Simulation summary

Q: What does r2SCAN give for a (100)-oriented slab of FeNiPt (~8 Å thick, indexed on the ordered crystal's axes, outermost Fe replaced by Co)?
A: The computed energy band gap is 0.00 eV.

Task: estimate the LDA result for the Co₄Ge₆Zr(001) surface (space group I4̄2m) (film 8.5 angstroms in thickness).
Answer: computed energy band gap 0.00 eV

Q: What does HISS give for the (101) surface of NbIr (space group P4/mmm) (6.9 Å film)?
A: The computed energy band gap is 0.00 eV.
When bulk NbIr (phase not stated) is measured, the band gap is 0 eV (a metal, no gap).

Q: What does TM give for NbO₃Sr (space group Pnma)?
A: The computed energy band gap is 0.00 eV.

Q: What does HSE06 give for Bi₃Sb₃Te₈ (space group C2/m)?
A: The computed energy band gap is 0.00 eV.

Task: estimate the HSE12s result for the O₄RhTa(001) surface (space group P2/c) (film 10.2 angstroms in thickness).
Answer: computed energy band gap 2.35 eV

Q: What does HSE06 give for the AlBaFGe(101) surface (space group P4/nmm) (film 7.7 angstroms in thickness)?
A: The computed energy band gap is 0.35 eV.

Q: What does HSE06 give for the Co₂Sn₃(0001) surface (space group P6₃/mmc) (film 18.9 angstroms in thickness)?
A: The computed energy band gap is 0.00 eV.

Task: estimate the HSE06 result for Sr5CaO6 (space group C2/m).
Answer: computed energy band gap 4.84 eV

Task: estimate the HISS result for As₂CaY₂ (space group P4/mbm).
Answer: computed energy band gap 0.00 eV

Task: estimate the LC-ωPBE result for AlN₂Y (space group P4/mmm).
Answer: computed energy band gap 6.67 eV

Q: What does HSE06 give for the calcium tungstate(010) surface (space group P2/c) (film 11.5 angstroms in thickness)?
A: The computed energy band gap is 5.38 eV.